First-principles data

- orthorhombic Cu2GeSe3 (Imm2), S_Se defect (next to 3 Cu and 1 Ge), 1/15 substitution: SG4 (remark: doubtful: it includes the strain energy of another functional's geometry) substitution energy -0.22 eV